First-principles data

1. TiPtCu (space group P-6m2): hybrid DFT (HSE06) electronic density of states near the Fermi level (within about 0.2 eV) 0.736 states/eV per atom, Fermi velocity averaged over the Fermi surface 5.173 10⁵ m/s, Voigt–Reuss–Hill shear modulus 30.63 GPa, VRH-averaged elastic modulus E 87.16 GPa, C11 270.4 GPa, C12 215.7 GPa
2. KNaAl2Po3Te (space group C2): DFT (PBEsol) (remark: doubtful) average ε_∞ 8.827, directionally averaged long-wavelength refractive index 2.971
3. Al2NP (space group P-4m2), uniaxial strain ∥ [100]: -0.8%: DFT (r2SCAN) (remark: doubtful: the average over energy may be far from the value at the Fermi level itself, and can even change the other way) electronic density of states near the Fermi level (within about 0.2 eV) 0.085 states/eV per atom
4. PtSBr2 (space group P21/m), (100) biaxial strain, ε = -2%: r²SCAN+rVV10 (remark: without LO-TO splitting) highest optical phonon frequency at Γ 403 cm-1
5. SrPtAl3 (space group I4mm): TPSS formation energy -0.61 eV atom⁻¹
6. Mg3BeS2Se2 (space group R3m): DFT (PBEsol) Debye temperature from elastic constants 279.1 K
7. LiMgAuSe2 (space group Pccm): DFT (PBEsol) total (electronic + ionic) dielectric constant 13.6
8. MnCo3Se4 (space group P-43m): v2-sregTM (remark: doubtful: the run may have ended in a false, metastable or unconverged electronic or spin state) calculated energy gap 0.00 eV
9. Ta2W (space group I4/mmm): DFT (PBEsol) atomic volume 16.9 Å³/atom
10. Pd2CuSn (space group P4/mmm): DFT (r2SCAN) a-axis lattice constant 3.999 Å, cell parameter along the c axis 3.839 Å, ρ 10.68 g/cm^3, mean nearest-neighbour distance 2.772 Å; vs experiment: Pd2CuSn (cabriite, Pmmm): density 10.73 g/cm³ (X-ray density)
11. CsLi2SbBr6 (space group R-3): optB88-vdW formation energy -1.70 eV atom⁻¹
12. HgTe (space group P3221): PET-OMAD-S (machine-learned potential) C44 16.40 GPa, isotropic Poisson ratio (VRH) 0.319, isotropic aggregate V_P 2.327 km s⁻¹, polycrystalline transverse sound velocity 1.199 km s⁻¹, Debye temperature from elastic constants 128.8 K; vs experiment: HgTe (F-43m): Poisson's ratio 0.35 (290 K, Hill average from single-crystal stiffnesses), longitudinal speed of sound 2.76 km/s (298 K); HgTe (sphalerite, F-43m): Debye temperature 144 K (0 K)
13. Au2In2Se3S (space group Pm): rVV10 atomic volume 27.3 Å³/atom
14. YNi2Ga4 (space group I4/mmm): DFT (r2SCAN) electronic density of states near the Fermi level (within about 0.2 eV) 0.485 states/eV per atom
15. MgZn2Ge3As6 (space group C2): DFT (PBEsol) K_0 64 GPa
16. Ir4Pd2In5Ga (space group I4/mmm): DFT (r2SCAN) electronic density of states near the Fermi level (within about 0.4 eV) 0.246 states/eV per atom, frequency of the highest optical mode at Γ in the computed cell 212.4 cm-1, ΔE_mix vs. P4/mmm Ir2PdGa3 and P4/mmm Ir2PdIn3 7.917 meV atom⁻¹